r²SCAN gives In6Ga2P2As5Te in P3m1 (far pair) (remark: doubtful) an interaction energy of the pair (negative for attraction) of 0.275 eV.

r²SCAN predicts that the neutral antimony vacancy (V_Sb) in Zr₅Sb₃S in No. 162 (54-atom cell) has a mean outward shift of the defect site's first shell of neighbours of -0.043 Å and a largest shift of a host atom of 0.154 Å.

rev-vdW-DF2 gives ordered InSe₀.₇₅S₀.₂₅ in No. 156 an elastic constant C13 of 13.08 GPa, an elastic constant C33 of 32.04 GPa, an elastic constant C44 of 9.71 GPa and a Poisson's ratio (Hill average) of 0.271.

HSE06 gives a (110) thin film of PtIrGe₄ (about 8 Å thick, with Pd for the outermost Ir) a density of states within about 0.2 eV of the Fermi level of 0.324 states/eV per atom.

In experiments on bulk SnS (herzenbergite, Pnma), the band gap is 1.1 eV (indirect). HISS+SOC predicts that a (0 0 1)-oriented tin monosulfide surface in No. 129 (23.0 Å film) has a calculated band gap of 1.2 eV.

r2SCAN+rVV10 gives a sheet of MgSnO2 in Pmm2 (2 layers) (remark: doubtful) an electron affinity of 2.1 eV.

LDA gives the neutral indium vacancy (V_In) in Al₃InAs₂Sb₂ in No. 35 (32-atom cell, from the pure elements) (remark: doubtful: it includes the strain energy of another functional's geometry) a formation energy of 2.8 eV.

PET-OMat-S (machine-learned potential) gives GaAuZr in No. 186 a bulk modulus of 118 GPa.

HSE06 predicts that S substituting for Cl in VH4O2Cl2 in C2/m (1 in 10) (remark: not the ground state; doubtful: it relaxed to a cell whose proportions differ from the given one's by over 8%) has a substitution energy of 1.5 eV.

r²SCAN gives a phosphorus atom occupying a cadmium lattice site (P_Cd) in hexagonal cadmium telluride (1 in 18) a net spin moment of the cell of 1 μB and a largest spin moment on one atom of 0.432 μB.

HSE06 predicts that a strontium atom occupying a potassium lattice site (Sr_K) in beta-KP₂SbSe₆ (1 in 4) has a calculated widest gap near the Fermi level of 1.296 eV, a calculated gap between filled and empty levels of 0.904 eV, a net spin moment of the cell of 1 μB and a largest spin moment on one atom of 0.337 μB.

HSE06 predicts that a copper atom occupying a germanium lattice site (Cu_Ge) in Al₄Ga₃Ba₂Ge in No. 115 (1 in 4) has a density of states within about 0.4 eV of the Fermi level of 0.223 states/eV per atom.

r2SCAN+SOC gives YSc2Te4 in C2/m (remark: doubtful: it includes the strain energy of another functional's geometry) a formation energy of -1.5 eV/atom.

HSE06+D3(BJ) predicts that a ruthenium atom occupying a gallium lattice site (Ru_Ga) in hexagonal gallium(II) sulfide (1 in 16) (remark: doubtful) has a net spin moment of the cell of 0.500 μB and a largest spin moment on one atom of 0.406 μB.

PBEsol gives Pt substituting for Ni in NiFe in P63/mmc (1 in 18) (remark: doubtful) a net spin moment of the cell of 56.69 μB.

HSE06 gives a neutral interstitial nitrogen atom (Nᵢ) in Ga₂Ag₃Ca in No. 191 (36-atom cell) a density of states within about 0.4 eV of the Fermi level of 0.299 states/eV per atom.